LaNi2Zn5 (Immm, no. 71) was studied in r2SCAN+rVV10, where its formation energy equals -0.28 eV per atom.